First-principles data

When hexagonal La₂PtPdP₂ (space group P6̄m2) ((0001) plane strained biaxially by -1%) is calculated with DFT (PBEsol) (remark: without LO-TO splitting), the highest zone-center phonon frequency is 306 cm-1. When NbNiSn (space group F-43m) (at 4.5 GPa) is calculated with DFT (PBEsol), the lowest optical phonon at the zone centre (negative if imaginary) is 205.5 cm⁻¹. We ran DFT (r2SCAN) on monoclinic BaSrScSbO₆ (space group Cm) (remark: doubtful) and found that its hole mass (harmonic mean over directions) is 1.306 m_e. We ran r²SCAN+rVV10 on trigonal Sn₂Ge₇Si₃ (space group P3m1) and found that its computed band gap is 0.00 eV. We ran DFT (r2SCAN) on tetragonal BeCd₃Se₄ (space group I4̄2m) and found that its lowest optical phonon at the zone centre (negative if imaginary) is 50.14 cm⁻¹. We ran HSE12s on monoclinic MgPb₂I₆ (space group C2/m) (under uniaxial strain of +3% in the [010] direction) and found that its computed smallest direct gap is 3.345 eV. When tetragonal ordered GaP₀.₂₅As₀.₅Sb₀.₂₅ (space group I4̄) is calculated with DFT (r2SCAN), the elastic constant C13 is 48.93 GPa, the elastic constant C33 is 114.2 GPa, the elastic constant C44 is 55.98 GPa, the Poisson's ratio (Hill average) is 0.235, the Vickers hardness (empirical estimate) is 6.841 GPa and the longitudinal speed of sound in a polycrystal is 5.044 km/s. We ran DFT (PBEsol) on tetragonal Ti₂Mo₂Cu (space group I4/mmm) (remark: doubtful) and found that its Drude plasma energy (along c) is 3.161 eV and its resistivity times mean free path, ρλ (along c) is 16.65 10⁻¹⁶ Ω m². We ran DFT (LDA) on CoMn (space group Pm-3m) and found that its density of states within about 0.4 eV of the Fermi level is 0.992 states/eV per atom, its spin polarisation near the Fermi level is 66.13 % and its largest spin moment on one atom is 2.609 μB. When SrCdSi (space group I-4m2) is calculated with DFT (PBEsol) (remark: without LO-TO splitting), the highest zone-center phonon frequency is 373 cm-1. We ran DFT (r2SCAN) on rhombohedral ordered Cd₀.₂₅Mg₀.₇₅S (space group R3̄m) and found that its computed band gap is 2.42 eV. We ran hybrid DFT (HSE06) on Sn2GeSi5 (space group Pmm2) and found that its transverse speed of sound in a polycrystal is 3.644 km/s and its elastic Debye temperature is 418.1 K. We ran PET-OMat-S+D3(BJ) (machine-learned potential) on triclinic ordered Ag₂ZnSiSe₁.₅S₂.₅ (space group P1) and found that its transverse speed of sound in a polycrystal is 1.916 km/s and its elastic Debye temperature is 230.9 K. When InGaAs2 (space group P3m1) is calculated with DFT (PBEsol), the lowest optical phonon at the zone centre (negative if imaginary) is 43.46 cm⁻¹, the mean lattice thermal conductivity at 300 K is 14.73 W/(m K), the lattice thermal conductivity across the c axis at 300 K is 15.10 W/(m K), the lattice thermal conductivity along the c axis at 300 K is 13.98 W/(m K) and the mean lattice thermal conductivity at 300 K with a single isotope of each element is 14.82 W/(m K). When In0.5Ga0.5As (alloy, F-43m) is measured, the thermal conductivity is 0.05 W/(cm K) (polycrystal, lattice part, minimum of the alloy series). We ran optPBE-vdW on rhombohedral Hf₂Mn₃Ir (space group R3̄m) (remark: not the ground state) and found that its net magnetic moment is 0.74 μB/atom. When orthorhombic Na₂HgBrCl₃ (space group Amm2) is calculated with BEEF-vdW, the computed band gap is 2.07 eV.